Computed values

crystal; case; method; remark; result
amorphous Si₃N₄ with NH₂ and NH surface densities of 4.3 and 4.3 nm⁻², respectively; "surface N atom (bonded to 2 H and Si, and to W of the adsorbate; level with the adsorbate-free surface's top heavy atom) beside intact adsorbed WF6, coverage 0.86 per nm²"; HSE06 ΔSCF on r²SCAN+rVV10 geometries; "its lab check passed, but had no case like this; one small patch, and a learned potential made the glass; the surface is metastable, as it has a lower form; partly dissociated, with a bond stretched by over 18%"; "N 1s BE (vs. E_vac of the adsorbate-free surface, one-point calibration to experiment) 403.70 eV; N 1s binding energy shift relative to the substrate peak 2.63 eV"
(101) face of alpha-cristobalite SiO₂ carrying 4.9 hydroxyls per square nanometre as single silanols; "N atom (in C6H19HfN4; bonded to 2 H and N, and to Si of the surface) of the adsorbed product of the step O-Hf(NEtMe)3* + N2H4 → O-Hf(NEtMe)2(NHNH2)* + HNEtMe (earlier: Hf(NEtMe)4 binds at O-H and loses NEtMe as HNEtMe), coverage 0.61 per nm²"; HSE06 ΔSCF on r²SCAN+rVV10 geometries; "its lab check passed, but had no case like this; the product may have lower forms"; N 1s BE (vs. E_vac of the adsorbate-free surface, one-point calibration to experiment) 406.68 eV